compound  symmetry  case  theory  electron affinity χ [eV]
AlGa3N4(011) surface  Pm  top layer GaAlN2, then Ga2N2, from the bulk band edges  DFT (r2SCAN)  3.09